SrZrF6 [Cmme], (111) surface, ending in F (out of SrF) over F, F, Sr (out of SrF) and ZrF by r2SCAN -> theoretical E_g(surface) 6.47 eV
barium zinc fluoride [Cmc21, orthorhombic], zinc-on-barium antisite defect by r2SCAN with HSE06 band edges -> charge-state transition level (0/2−) referenced to the VBM 5.81 eV, charge-state transition level (0/2−) under the CBM 1.32 eV
SrSnF6 [Fm-3m, cubic], aluminum at the tin position by r2SCAN with HSE06 band edges (remark: further charges may be stable) -> charge-state transition level (0/−) referenced to the VBM 4.08 eV, charge-state transition level (0/−) under the CBM 4.01 eV
h-boron nitride, lithium at the boron position, defect formation energy minimized over growth conditions by r2SCAN+rVV10 with HSE06 band edges -> formation energy in the 0 charge state with the Fermi level at the valence band maximum 5.42 eV, formation energy in the -1 charge state with the Fermi level at the valence band maximum 8.04 eV, formation energy in the -2 charge state with the Fermi level at the valence band maximum 11.70 eV
barium hexafluorostannate [R-3, rhombohedral], vacancy on the fluorine sublattice by DD-RSH-CAM -> charge-state transition level (+/0) referenced to the VBM 8.23 eV, charge-state transition level (+/0) under the CBM 3.56 eV, charge-state transition level (0/−) referenced to the VBM 8.57 eV, charge-state transition level (0/−) under the CBM 3.22 eV
cubic cadmium thioindate(1 1 0) slab, top layer a half layer of S, then a half layer of In, a half layer of S and CdInS2 by r2SCAN -> energy of filled surface states above the top of the valence band 0.61 eV, mean in-plane tensile surface stress 0.0 N/m
Ho2SbO2 [I4/mmm], (103) surface, ending in O over Ho2Sb by r2SCAN -> γ_surf 0.91 J m⁻²
terbium pyrosilicate(0 0 1) slab [P-1, triclinic], top layer O, then O, O and Si, from the bulk band edges by HSE06 (remark: 4f levels left out) -> electron affinity (EA) 1.63 eV
Ti3NbN4 [Pm-3m], (210) surface, ending in NbN (out of TiNbN2) over Ti2N2 by r2SCAN -> workfunction 2.98 eV
Pr3InO [Pm-3m], (111) surface, ending in Pr3In over O by r2SCAN -> workfunction 3.13 eV
LaCuW2O8 [P-1, triclinic], neutral vacancy on the oxygen sublattice, 2i site at (0.48, 0.83, 0.01), O-rich conditions by r2SCAN -> formation energy without structural relaxation 5.35 eV, total magnetic moment change ΔM 0.0 Bohr magnetons
NbW5(1 1 0) slab [Cmmm, orthorhombic], top layer a half layer of Nb, then W by r2SCAN -> γ_surf 3.66 J m⁻²
C, As migration by the interstitial mechanism, diamond-cubic, charge -1 by RPA+ on r2SCAN's orbitals (remark: The program warned of excitonic_instability at the lowest form or on the highest hop, so an electronic state may not be the lowest; At the highest saddle the closed shell isn't the lowest electronic state; If the spin changes on the way, to 2 unpaired electrons, the barrier in r2SCAN could be as low as 7.31 eV; If the spin changes on the way, to 2 unpaired electrons, the barrier in HSE06 could be as low as 7.57 eV; r2SCAN's gap at that k-point is only 0.31 eV in one structure, and the RPA is unsure at small gaps; r2SCAN's own value at that k-point differs by 0.80 eV from that with the cell's usual sampling, so the defect's levels disperse or its state differs) -> migration energy barrier for 3D percolation 8.07 eV
Al2SiO4F2 [Pnma], (100) surface, ending in half a plane of O2F4 over 2 Al by r2SCAN -> energy of filled surface states above the top of the valence band 1.47 eV, unoccupied surface-state depth (E_c − E_ss) 0.46 eV, mean in-plane tensile surface stress 0.2 N/m
β-gallium sesquioxide, zirconium at the gallium position complexed with sulfur at the oxygen position by HSE06 (remark: S_O–Zr_Ga(+5) may not be converged; the host may rearrange around S_O–Zr_Ga(+5)) -> net spin moment at charge +5 0 Bohr magnetons
Sr2PO3N [Pnma], S on N's site, in the growth that favours it most by r2SCAN with HSE06 band edges -> formation energy with the Fermi level at midgap 2.66 eV
La3GaO6(1 1 0) slab [Cmc21, orthorhombic], top layer O, then La, O and Ga by r2SCAN -> γ_surf 0.87 J m⁻²
zincblende cadmium(II) telluride, hydrogen at an interstitial site complexed with a vacancy on the tellurium sublattice by HSE06 -> metastable charge-state transition level (0/−) referenced to the VBM 0.99 eV, metastable charge-state transition level (0/−) under the CBM 0.53 eV
Mg3ZnSe4 [P-43m, cubic], lithium at the zinc position by r2SCAN+rVV10 with HSE06 band edges (remark: further charges may be stable) -> full width at half maximum of the emission band at 300 K for electron capture at charge 0 0.48 eV
CuGa3As2Se2 [P-4m2, tetragonal], oxygen at the arsenic position by r2SCAN with HSE06 band edges (remark: further charges may be stable) -> unpaired electron count at charge 0 1, unpaired electron count at charge -1 0.00
wurtzite aluminium nitride [P63mc, hexagonal], magnesium at the aluminum position complexed with boron at the aluminum position by HSE06 -> E_bind (B_Al^• + Mg_Al^× -> (B_Al–Mg_Al)^•, positive means attraction) 0.50 eV, E_bind (B_Al^× + Mg_Al^× -> (B_Al–Mg_Al)^×, positive means attraction) 0.81 eV, E_bind (B_Al^× + Mg_Al′ -> (B_Al–Mg_Al)′, positive means attraction) 0.12 eV
Cd3BeS4 [P-43m, cubic], sulfur-on-cadmium antisite defect, defect formation energy minimized over growth conditions by r2SCAN with HSE06 band edges (remark: further charges may be stable) -> formation energy in the +4 charge state with the Fermi level at the valence band maximum 1.20 eV, formation energy in the +3 charge state with the Fermi level at the valence band maximum 0.54 eV, formation energy in the +2 charge state with the Fermi level at the valence band maximum 0.43 eV, formation energy in the +1 charge state with the Fermi level at the valence band maximum 0.89 eV, formation energy in the 0 charge state with the Fermi level at the valence band maximum 1.72 eV, formation energy in the -1 charge state with the Fermi level at the valence band maximum 3.78 eV
beta-zirconium(1 0 0) slab [Im-3m, cubic], top layer Zr, then Zr by r2SCAN -> workfunction 3.16 eV; vs experiment: Zr (β (bcc), Im-3m): work function = 4 eV (polycrystal)
Ni3Mo2O8(TeO3) [C2/m, monoclinic], (1 1 -1) slab, top layer O, then O and O, from the bulk band edges by r2SCAN+U -> electron affinity (EA) 4.44 eV
Cu2SiTe3 [Cc, monoclinic], copper-on-silicon antisite defect, defect formation energy minimized over growth conditions by r2SCAN+rVV10 with HSE06 band edges (remark: further charges may be stable) -> formation energy in the -2 charge state with the Fermi level at the valence band maximum 1.40 eV, formation energy in the -3 charge state with the Fermi level at the valence band maximum 2.12 eV
Ca3Ga2P4(1 0 0) slab [C2/c, monoclinic], top layer Ga, then P, from the bulk band edges by r2SCAN -> ionization potential (IP) 4.27 eV
xenotime-type holmium(III) arsenate, fluorine at the oxygen position by r2SCAN with HSE06 band edges -> emission FWHM at 300 K for hole capture in charge state -1 0.74 eV
Y3ScO6 [Ia-3, cubic], magnesium at the scandium position by r2SCAN with HSE06 band edges -> zero-phonon line (ZPL) for electron capture at q = 0 4.35 eV, relaxation energy for electron capture in charge state 0 1.23 eV, mean energy of the phonons coupled to electron capture by a center of charge 0 54 meV, S (Huang–Rhys, lower bound) for e⁻ capture at q = 0 22.7, classical ΔE_b for nonradiative electron capture at charge 0 1.99 eV, vertical emission energy for radiative electron capture by the 0 state 3.12 eV
Rb2TeSe2(0 1 0) slab [Cmc21, orthorhombic], top layer Te, then 2 Se, from the bulk band edges by r2SCAN+rVV10 -> ionization potential (IP) 4.61 eV
monoclinic zirconium(IV) oxide [P21/c, monoclinic], yttrium at the zirconium position complexed with nitrogen at the oxygen position by r2SCAN -> charge-state transition level (4+/3+) referenced to the VBM 0.28 eV, charge-state transition level (3+/+) referenced to the VBM 0.90 eV, charge-state transition level (+/2−) referenced to the VBM 1.35 eV
Ti2GeN(0001) slab [P63/mmc, hexagonal], top layer Ti, then N by r2SCAN -> workfunction 4.80 eV
C3A(1 0 3) slab [I4/mmm, tetragonal], top layer 2 O, then Al and Ca, from the bulk band edges by HSE06 -> electron affinity (EA) 1.04 eV